When La₄Sb₂F₄BrCl (space group Pmm2) (1 + 1 superlattice) is calculated with DFT-PBE, the bulk modulus is 57 GPa.

When a two-dimensional structure of stannic sulfide (two layers, parallel, S over S) is calculated with DFT (LDA), the electron affinity is 5.48 eV.

When MoWGe2Si2 (space group P4mm) (2 + 2 superlattice) is calculated with DFT-PBE, the density is 9.174 g/cm³, the mean distance to the nearest neighbour is 2.642 Å, the lattice constant a is 3.283 Å, the lattice constant c is 16.16 Å, the mean distance from Mo to its 10 nearest neighbours is 2.678 Å and the mean distance from W to its 10 nearest neighbours is 2.683 Å.

When a two-dimensional structure of Y₂Te₂Se (two layers, parallel, Te over Y) is calculated with DFT-HSE06, the calculated band gap is 1.25 eV.